Computed values

At the r²SCAN level, Zr2(BO4)(AsO4) (No. 119) shows a formation energy of -2.7 eV/atom.

At the r2SCAN+U level, Cr2Ti2O7 (No. 2) shows a frequency of the lowest-lying optic mode at the zone centre of 146 cm^-1.

According to r2SCAN+U, BaMn2VO4(AsO4) (I-42d) has a net spin moment of 0.0 μ_B/atom.

At the r²SCAN level, BeB2O4 (No. 33) shows a ρ of 3.20 g/cm³, an energy relative to the most stable decomposition products of 38 meV per atom and a cohesion energy of 6.60 eV/atom.

According to r2SCAN+rVV10, ZnMoN2 (No. 186) has a shear modulus of 125 GPa and an E-modulus of 323 GPa.

According to QSGW with the vertex, MnAlSi (No. 129) has a vertex-corrected QSGW band gap of 0.83 eV and a minimum direct band gap from QSGW with vertex corrections of 1.23 eV.

At the r²SCAN level, CaHf2N3 (C2/m) shows a ρ of 9.86 g/cm³, a cohesion energy of 6.70 eV/atom and a D(EF) of 0.182 per eV per atom.

According to r²SCAN, Co7Ge (Fm-3m) has a shear modulus of 73 GPa and an E-modulus of 193 GPa.

At the r2SCAN+rVV10 level, Cs5RbIn2Bi2As2(51-2) surface (No. 12) (remark: perhaps lowered by a distortion) shows a surface energy of 0.3 J/m².

According to Boltzmann equation in PET-MAD, on a structure that the potential relaxed and DFT didn't, HgCdTe2 (No. 198) (temperature: 300) has a wave-like tunneling fraction of κL at room temperature from the Boltzmann transport equation with a machine learning potential of 8.93 %, a 4ph share of the total scattering rate of heat-carrying phonons at room temperature (phonon BTE with an ML potential) of 16.6 %, a mean free path above which phonons carry half of the heat at room temperature (Boltzmann transport, machine-learned potential) of 62.7 nm, a lattice thermal conductivity κa at room temperature (Boltzmann transport, ML potential) of 0.89 W/(m K), a BTE-calculated LTC along the b axis at room temperature using a machine-learning force field (MLFF) of 0.89 W/(m K) and a κL,c(300 K) from MLIP + phonon BTE of 0.89 W/(m K).

At the r2SCAN+rVV10 level, Cs2Au3(011) surface (No. 71) shows a vacuum work function of 1.7 eV.

At the r2SCAN+rVV10 level, NaYSnTe3 (No. 12) shows an atomic volume of 31 Å³ per atom.